We ran r²SCAN on Ga3 Os1 Tb1 [No. 221] (remark: metallic, and in good metals electrons carry most of the heat) and found that its Wiedemann–Franz electronic thermal conductivity at 300 K is 16 W m⁻¹ K⁻¹, its Pugh's ratio B/G is 1.87, its speed of longitudinal sound waves is 4.62 km s⁻¹, its transverse acoustic velocity is 2.58 km s⁻¹, its Debye velocity is 2.87 km s⁻¹, its Debye temperature θD is 330 K and its lower limit of lattice thermal conductivity is 0.81 W m⁻¹ K⁻¹.
We ran r²SCAN on Nb3 S6 Zr1 [No. 182] and found that its Zr 4d PDOS per atom integrated over occupied states is 2.9, its Nb 4d PDOS per atom integrated over occupied states is 4.2, its S 3p PDOS per atom integrated over occupied states is 4.5 and its normalized first moment of the occupied S 3p projected density of states about EF is -4.78 eV.
When Ba1 H1 P1 Sr1 [No. 38] is calculated with r²SCAN+rVV10, the ΔE_hull is 72 meV atom⁻¹, the cohesive energy is 3.51 eV/atom and the ρ is 3.92 g/cm3.
When C14H14Zr [No. 9] is calculated with r²SCAN with spin–orbit coupling, the Eg (r2SCAN+SOC) is 3.62 eV.
When Au1 Ca3 Si2 [No. 14] is calculated with r²SCAN, the partial DOS of Ca 3d states at EF per eV and Ca atom is 0.35, the partial DOS of Au 5d states at EF per eV and Au atom is 0.031 and the partial DOS of Si 3p states at EF per eV and Si atom is 0.17.
When SrMgZn2Ga2 [P-3m1] is calculated with r²SCAN, the average atomic basin volume of strontium from Bader analysis is 20.3 Å3, the average atomic basin volume of magnesium from Bader analysis is 6.4 Å3, the average atomic basin volume of zinc from Bader analysis is 22.3 Å3 and the average atomic basin volume of gallium from Bader analysis is 26.2 Å3.
When K1 O4 Rb2 U1 [No. 12] is calculated with r²SCAN+U shifted to the HSE06 gap, the RI at 589 nm (vibration direction 28° from a) is 1.75, the b-axis refractive index at 589 nm is 1.84 and the refractive index n for 589 nm light polarised at 41° to the c axis is 1.88.
When As1 Bi1 Ca2 Ga1 [No. 11] is calculated with r²SCAN+rVV10, the theoretical band gap with SOC is 0.00 eV.
We ran r²SCAN on La2 Pt9 Sr1 [No. 166] and found that its N(EF) with SOC is 0.70 per eV per atom.
When Au1 B2 Ca3 Pd9 [No. 164] is calculated with r²SCAN, the perceptual lightness L* is 81, the a* is 0.00, the b* value is 3 and the C* is 3.
We ran r²SCAN on Ir1 Mg2 [No. 140] and found that its ⟨q_Bader⟩(Mg) is 1.51 e and its ⟨q_Bader⟩(Ir) is -3.02 e.
We ran r²SCAN on LaFe2SiB [I4mm] and found that its (ρλ)_max (worst transport axis) is 35.6 ×10⁻¹⁶ Ω m².
We ran r²SCAN+rVV10 shifted to the HSE06 gap on Cs2NaTlAs2 [Ibam] and found that its theoretical excess of the optical onset over the energy gap is 0.23 eV, its direct-transition absorption onset at α = 10 × 10⁴ cm⁻¹ is 1.84 eV, its coefficient of direct absorption for 589 nm light is 18 per μm and its ideal solar cell efficiency for a 0.5 μm thick absorber with direct absorption only is 26.4 %.
When Ba1 Br4 Hg1 Mn1 [No. 11] is calculated with r²SCAN+U+rVV10, the electron effective mass parallel to the layers is 2.1 m_e, the electron DOS effective mass is 1.7 m_e, the effective density of states in the conduction band at 300 K is 5.7e+19 cm⁻³, the ΔE to next CB (same spin) is 0.09 eV, the hole effective mass is 3.6 m_e and the intralayer hole effective mass is 5.3 m_e.
We ran r²SCAN on Am1 Pd2 [No. 227] and found that its volume-normalised absorption cross-section of a small spherical particle in water over 400–700 nm is 15 μm²/μm³ and its volume-normalised absorption cross-section of a small spherical particle in water over 700–1350 nm is 4.4 μm²/μm³.
When Al1 La1 Pd1 Pt1 [No. 187] is calculated with r²SCAN, the interband part of Im ε(ω) at a photon energy of 0.5 eV is 74, the interband part of Im ε(ω) at a photon energy of 0.75 eV is 50, the interband part of Im ε(ω) at a photon energy of 1 eV is 34, the interband part of Im ε(ω) at a photon energy of 1.25 eV is 24, the interband part of Im ε(ω) at a photon energy of 1.5 eV is 13 and the interband part of Im ε(ω) at a photon energy of 2 eV is 8.9.
We ran r²SCAN on In2 Zr1 [No. 141] and found that its interband ε2 averaged over 800–2500 nm is 34.
When Cl4 Li1 Mg1 Na1 [No. 74] is calculated with HSE06, the theoretical band gap is 6.54 eV.
We ran HSE06 on Cl6 Ru1 Tl2 [No. 139] and found that its theoretical minimum vertical gap between the valence and conduction bands is 1.55 eV.
We ran r²SCAN on Pd3Bi2Se2 [I213] and found that its unscreened plasma frequency is 3.45 eV, its root-mean-square Fermi velocity is 6.36 ×10⁵ m/s and its figure of merit ρ0λ is 27.3 ×10⁻¹⁶ Ω m².
When Mn1 Rb1 S3 Ti1 [No. 2] is calculated with r²SCAN shifted to the HSE06 gap, the refractive index at 589 nm for light polarized at 6° to b is 2.28, the RI at 589 nm (vibration direction 11° from a) is 2.55 and the refractive index (589 nm, nearly ⊥ ab plane) is 3.44.
We ran r²SCAN on Al1 Hf1 Pd1 Pt1 [No. 216] and found that its interband part of Im ε(ω) at a photon energy of 3 eV is 6.8 and its interband part of Im ε(ω) at a photon energy of 5 eV is 11.
When B4 Hf3 Nb3 Ru10 [No. 38] is calculated with r²SCAN, the average atomic basin volume of hafnium from Bader analysis is 12.4 Å3, the average atomic basin volume of niobium from Bader analysis is 12.6 Å3, the average atomic basin volume of ruthenium from Bader analysis is 16.5 Å3 and the average atomic basin volume of boron from Bader analysis is 7.7 Å3.
We ran r²SCAN+rVV10 shifted to the HSE06 gap on Ba2 S4 Zr1 [No. 11] and found that its static refractive index n(0) is 2.23, its high-frequency dielectric constant is 4.95, its refractive index at 589 nm is 2.34, its long-wavelength birefringence is 0.042, its 589 nm birefringence is 0.044 and its Abbe number is 14.